Calculated properties

Compound & Space group & Case & Method & Remark & Isotropic ⁷³Ge hyperfine constant [MHz] & b(⁷³Ge) (hyperfine tensor with A∥ = a + 2b) [MHz] \\
\hline
Ge & - & complex of a substitutional N dopant and a substitutional In dopant, at the measured lattice, charge -1, spin 1/2, about C3v symmetry, nucleus: Ge with 1 N at 2.06 Å and 3 Ge at 2.49 to 2.51 Å, with the most spin, mean of 3 alike & PBEsol on HSE06 geometries & the cell is far too small for this state; sensitive to the k-mesh; the isotropic part lacks core polarization & -47.0 & -1.58 \\
rutile GeO$_2$ & P4$_2$/mnm & Ni atom occupying a Ge lattice site, charge -1, spin 1/2, about D2h symmetry, nucleus: Ge with 6 O at 1.87 to 1.94 Å, 3.4 Å from the atom with the most spin, mean of 4 alike & r2SCAN on HSE06 geometries & the isotropic part lacks core polarization & -1.64 & -0.06 \\
zinc blende Si$_{0.5}$Ge$_{0.5}$ & F$\bar{4}$3m & Ag atom occupying a Si lattice site, an ordered alloy, charge +1, spin 1, about Cs symmetry, nucleus: Ge with 4 Si at 2.40 Å, 3.84 Å from the atom with the most spin, mean of 2 alike & DD-PBE0 on HSE06 geometries & the isotropic part lacks core polarization & -3.39 & -1.05 \\
alpha-Al$_2$O$_3$ & R$\bar{3}$c & complex of a Ge atom occupying an Al lattice site and a F atom occupying an O lattice site, charge +1, spin 1/2, about C1 symmetry, nucleus: Ge with 5 O at 1.88 to 2.13 Å, part of the defect and with the most spin & PBEsol on HSE06 geometries & this charge is never the stable one; the isotropic part lacks core polarization & -1171 & -9.80 \\